## Sb₅Sr₈Te [I4̄], point defect Ba(Sr) (site 1 of 2), 1 in 16
r2SCAN meta-GGA results
electronic density of states near the Fermi level (within about 0.4 eV): 0.569 states/eV per atom